DFT results

[GGA-PBE] trigonal Ti₂VCN₂ (#164), (10-10)-oriented surface, 7.8 Å slab (remark: doubtful): computed band gap E_g = 0.00 eV
[r²SCAN+rVV10] monoclinic TiVP₂Te₆ (#5), atomically thin sheet, thickness 1 layer: total magnetic moment per atom = 0.31 μ_B/atom
[GGA-PBEsol] face-centered cubic palladium, (1 1 1)-oriented surface, 11.2 Å slab: E_surf = 1.73 J/m² [experimental value: Pd (fcc, Fm-3m): mean surface energy = 2.1 J/m²]
[r2SCAN meta-GGA] monoclinic Zn₂SnSiN₄ (#7): lattice parameter along the a axis = 5.258 angstrom, cell parameter along the b axis = 5.551 angstrom, length of lattice vector c = 8.332 angstrom, ρ = 5.863 g/cc, average nearest-neighbor distance = 1.857 angstrom, lattice parameter β (conventional cell) = 129.0 °
[MACE-MPA-0+D3(BJ) (machine-learned potential)] triclinic TiGeSi₂N₄O₂ (#1): average volume per atom = 13.1 A^3/atom
[GGA-PBE] chalcopyrite copper gallium selenide, (1 1 0)-oriented surface, 3.9 Å slab: E_vac − E_CBM = 3.67 eV [experimental value: CuGaSe2 (I-42d): electron affinity = 4 eV]
[DFT-LDA] BeGeAs2 (R3m), (11-20) surface, 3.8 Å film: E_vac − E_CBM = 4.66 eV
[SevenNet-l3i5+D3(BJ) (machine-learned potential)] HfSiC2 (Cmc21), neutral O interstitial, under +1.5% of biaxial strain in the (10-10) plane (on the ordered crystal's own axes), 32-atom cell, from the pure elements: E_form = -2.37 eV